Calculations on RbSi2BO6 in P212121 with DFT (r2SCAN) yield a CBM effective mass of 0.52 m_0.
Calculations on C13H21NaO4 in P1 with r2SCAN+rVV10 yield a CBM effective mass of 3.30 m_0.